First-principles data

compound	symmetry	method	enthalpy of formation [eV per atom]	experiment
Li<sub>2</sub>HfN<sub>2</sub> (lithium hafnium nitride)	P-3m1	DFT (r2SCAN)	-1.37	-
HfGeTe<sub>4</sub>	Pmn2<sub>1</sub>	DFT (r2SCAN)	-0.52	-
intermetallic HfAl<sub>7</sub>	P4/mmm	r2SCAN+rVV10	-0.19	-
NbN<sub>2</sub> (niobium nitride)	P-6m2	DFT (r2SCAN)	-0.55	-
RbAlS<sub>2</sub> (rubidium aluminum sulfide)	I4/mcm	r2SCAN+rVV10	-1.47	-
NaIn<sub>3</sub>O<sub>2</sub>F<sub>6</sub>	P-3m1	DFT (r2SCAN)	-2.54	-
KI<sub>3</sub>Cl<sub>2</sub>	C2	r2SCAN+rVV10	-0.85	-
K<sub>2</sub>(NH<sub>2</sub>)Br	Cmm2	DFT (r2SCAN)	-0.91	-
Li<sub>4</sub>CdAs<sub>2</sub> (lithium cadmium arsenide)	R3m	r2SCAN+rVV10	-0.71	-
intermetallic Ti<sub>3</sub>Mo<sub>2</sub>Zn	P4/mmm	DFT (r2SCAN)	-0.14	-
BaBeP	P-6m2	DFT (PBEsol)	-0.70	-
ThCr2Si2-type YbIr<sub>2</sub>Si<sub>2</sub>	-	DFT (r2SCAN)	-1.11	-
NdGaSb<sub>2</sub> (neodymium gallium antimonide)	C222<sub>1</sub>	r2SCAN+rVV10	-0.78	-
AcTe (actinium telluride)	Fm-3m	r2SCAN+rVV10	-1.77	-
BiAl2Te2	P-3m1, no. 164	r2SCAN+D4	-0.33	-
Li<sub>2</sub>BeB (lithium beryllium boride)	P2<sub>1</sub>/m	DFT (PBE)	-0.09	-
intermetallic NaPt<sub>4</sub>In<sub>4</sub>	R-3m	DFT (r2SCAN)	-0.49	-
TlPbBr<sub>2</sub>Cl	Cmcm	r2SCAN+rVV10	-1.13	-
AlICl<sub>4</sub>	C2/c	rev-vdW-DF2	-1.19	-
CaSnSe<sub>2</sub> (calcium tin selenide)	I4<sub>1</sub>/amd	r2SCAN+rVV10	-1.37	-
Ba<sub>2</sub>SrAsN	Ama2	hybrid DFT (HSE06)	-0.86	-
Rb<sub>3</sub>MoN<sub>3</sub> (rubidium molybdenum nitride)	Cmcm	DFT (r2SCAN)	-0.38	-
TiVN2	P63/mmc	DFT (r2SCAN)	-1.52	-
KReO4	P21/m	DFT (r2SCAN)	-2.02	KReO4 (tetragonal, I41/a): formation enthalpy -1098 kJ/mol